Simulation summary

crystal; symmetry; system; method; result
TiFeSb; -; (110)-cut slab, approx. thickness 8 Å, Zn instead of the outermost Ti; DFT-PBEsol; "density of states N(E) averaged over approximately EF ± 0.2 eV 0.912 states/eV per atom; spin polarization near EF -29.77 %; largest atomic spin magnetic moment 1.164 μ_B"
PdNiGe2; Pmn21; -; MACE-MPA-0 (machine-learned potential); average volume per atom 15 Å3/atom